{"formula": "(100) Pd2Ni3 surface", "sg": "C2/m", "case": "11.2 Å thick", "xc": "r2SCAN", "workfunction [eV]": 4.63}
{"formula": "HfVN2", "sg": "P3m1", "case": "neutral N_i, 36-atom supercell at +2.4% (0001) epitaxial strain", "xc": "PBEsol", "largest displacement magnitude among host-lattice atoms [angstrom]": 0.661}